CCSD(T)//ωB97X-D3(BJ) gives the gas-phase dissociative ionization e⁻ + GaHEt2 → GaHEt + C2H5⁺ + 2 e⁻ (remark: not checked against measurements) a thermochemical reaction threshold ΔE(0 K) of 11.14 eV.
optB88-vdW//rev-vdW-DF2 predicts that SiH2CH3 adsorbed on the Si-terminated Mo5Si3(110) surface (remark: the same calculation in rev-vdW-DF2 missed its lab check) has a formation energy referenced to gas-phase CH4, SiH4 and H2 of -1.11 eV.